DFT results

Li₂P₂Rh [Cmce]
functional: r2SCAN meta-GGA
volume: 14.7 Å³/atom

LaN₃ [C2/m]
functional: r2SCAN meta-GGA
net moment: 0.00 μB/atom

BaCdS₂ [Pnma]
functional: r2SCAN meta-GGA
net moment: 0.00 μB/atom

BaAgBi3 [I4mm]
functional: r2SCAN with spin-orbit coupling
mean spin splitting at the Fermi level in r2SCAN: 180 meV

CuLi₂Sb [F-43m], temperature: 300
functional: Boltzmann equation in PET-OMAD (on a structure that the potential relaxed and DFT didn't)
free path beyond which half of the heat is carried at 300 K by the Boltzmann equation in a learned potential: 8.2 nm

AsPo₃Th [P4/nmm]
functional: r2SCAN+rVV10
width of the hyperbolic range of photon energy: 0.99 eV
chroma C*: 2
lightness L*: 78
redness a*: 1
yellowness b*: 1
least plasma energy over polarisations: 0.73 eV

AuClHSc [Cmc2₁]
functional: r2SCAN+rVV10
net moment: 0.00 μB/atom

PdPtGa [Pnma]
functional: r2SCAN meta-GGA
density: 13.89 g/cm³
energy above competing phases: -19 meV/atom
cohesive energy: 4.85 eV/atom
states at Fermi level: 0.41 per eV per atom

Ni₄Re [I4/m]
functional: DFT (PBE)
spin polarisation of the current, negative for the minority spin: 0.0 %

ReW [Pm-3m]
functional: r2SCAN meta-GGA
density: 20.06 g/cm³
energy above competing phases: 73 meV/atom
cohesive energy: 7.62 eV/atom
states at Fermi level: 0.81 per eV per atom

CsHICl [P4/mbm]
functional: r2SCAN+rVV10
volume: 34.8 Å³/atom

F₆K₂NaSc [I4/m]
functional: r2SCAN meta-GGA
net moment: 0.00 μB/atom

B₃Mo₂ [P6₃/mmc]
functional: r2SCAN meta-GGA
volume: 10.2 Å³/atom

silver bismuth sulfide [R-3m]
functional: r2SCAN, of the electrons alone, at long wavelengths
refractive index: 3.828
birefringence: 0.473

BCsH₄O₄ [P4/n], non-spin-polarized
functional: r2SCAN meta-GGA
volume: 10.9 Å³/atom

Li₄O₆SiTi [Cm]
functional: r2SCAN meta-GGA
net moment: 0.00 μB/atom